| formula | space group | case | theory | remark | energy of formation of singly positively charged hydrogen with the Fermi energy at the hydrogen donor level [eV] |
|---|---|---|---|---|---|
| kotoite-type Cd$_{3}$(BO$_{3}$)$_{2}$ | - | interstitial hydrogen atom ($\mathrm{H_{i}}$) | derived from HSE06, and from the study of a defect (r2SCAN, against HSE06's band edges) | - | 1.81 |
| orthorhombic ordered Hf$_{0.5}$Ti$_{0.5}$O$_{2}$ | Pca2$_{1}$ | interstitial hydrogen atom ($\mathrm{H_{i}}$) | derived from HSE06, and from the study of a defect (r2SCAN, against HSE06's band edges, with one trapped carrier's self-interaction removed), and from the study of a defect (r2SCAN, against HSE06's band edges) | - | 1.79 |
| scheelite-type CaWO$_{4}$ | - | interstitial hydrogen atom ($\mathrm{H_{i}}$) | derived from HSE06, and from the study of a defect (r2SCAN, against HSE06's band edges) | - | 2.34 |
| triclinic SrGeO$_{3}$ | P$\bar{1}$ | interstitial hydrogen atom ($\mathrm{H_{i}}$) | derived from HSE06, and from the study of a defect (r2SCAN, against HSE06's band edges, with one trapped carrier's self-interaction removed), and from the study of a defect (r2SCAN, against HSE06's band edges) | - | 1.55 |
| rutile HfO$_{2}$ | P4$_{2}$/mnm | interstitial hydrogen atom ($\mathrm{H_{i}}$) | derived from HSE06, and from the study of a defect (r2SCAN, against HSE06's band edges) | - | 2.19 |
| weberite-type Y$_{3}$TaO$_{7}$ | C222$_{1}$ | interstitial hydrogen atom ($\mathrm{H_{i}}$) | derived from HSE06, and from the study of a defect (r2SCAN, against HSE06's band edges) | - | 1.45 |
| triclinic Tm$_{2}$Be$_{2}$O$_{5}$ (thulium beryllium oxide) | P$\bar{1}$ | interstitial hydrogen atom ($\mathrm{H_{i}}$) | derived from HSE06, and from the study of a defect (r2SCAN, against HSE06's band edges) | 4f levels left out | 1.36 |
| orthorhombic BaTm$_{2}$O$_{4}$ (barium thulium oxide) | Pnma | interstitial hydrogen atom ($\mathrm{H_{i}}$) | derived from HSE06, and from the study of a defect (r2SCAN, against HSE06's band edges) | 4f levels left out | 2.04 |
| spinel CdGa$_{2}$O$_{4}$ | Fd$\bar{3}$m | interstitial hydrogen atom ($\mathrm{H_{i}}$) | derived from HSE06, and from a hydrogen-like model (on r2SCAN's band mass), and from the study of a defect (r2SCAN, against HSE06's band edges) | - | 1.97 |